Calculated properties

| formula | space group | functional | me* [m_e] |
|---|---|---|---|
| Ba13Sn8Si6P22 | I-42m | r²SCAN+rVV10 | 0.85 |
| CaPdF4 | No. 14 | r²SCAN | 10.00 |
| SbCl4F | I-4 | r²SCAN+rVV10 | 0.68 |
| MnGeTeO6 | No. 149 | r²SCAN+U | 0.38 |
| Pb3Ga10GeO20 | No. 12 | r²SCAN | 0.79 |
| Tl2CdBr3F | No. 71 | r²SCAN+rVV10 | 0.45 |
| Rb2HgPo | No. 225 | r²SCAN+rVV10 | 0.41 |
| Ba2Ti6O11N2 | No. 8 | r²SCAN | 4.00 |
| YScH2Cl4 | No. 187 | r²SCAN+rVV10 | 4.00 |
| Ag2MnP2S6 | No. 15 | r²SCAN+rVV10 | 0.55 |
| Li2RuBr6 | No. 162 | r²SCAN+rVV10 | 3.50 |
| Sm2Mo2O7 | No. 88 | r²SCAN+U | 1.70 |
| C7H5BrClNO2 | No. 1 | r²SCAN+rVV10 | 5.30 |
| CsThSe2Cl | No. 11 | r²SCAN+rVV10 | 1.00 |
| BaFeTeO6 | P312 | r²SCAN+U | 2.00 |
| VHP2O7 | No. 4 | r²SCAN+U | 27.00 |
| Na3La2CeS6 | No. 12 | r²SCAN+rVV10 | 0.90 |
| C18H26Lu2N2O20 | No. 2 | r²SCAN+rVV10 | 6.20 |
| Tl2PrScTe4 | No. 10 | r²SCAN+rVV10 | 0.71 |
| La2NiO4 | Cmce | r²SCAN+U | 0.96 |
| K5OI2Br | No. 71 | r²SCAN+rVV10 | 0.40 |
| Rb2B2P2O9 | P-1 | r²SCAN | 0.52 |
| MgInAlS4 | Imma | r²SCAN | 0.33 |
| PbCdOF2 | No. 63 | r²SCAN+rVV10 | 0.41 |